Calculated properties

Formula & Space group & Theory & Lowest zone-center optical phonon frequency (negative if imaginary) [1/cm] & κ$_{l}$,avg (300 K) [W/m·K] & Mean κ$_{lat}$ of the monoisotopic crystal at room temperature [W/m·K] \\
\hline
Cd3S2Te & Imm2 & GGA-PBEsol & 39.73 & 5.303 & 5.409 \\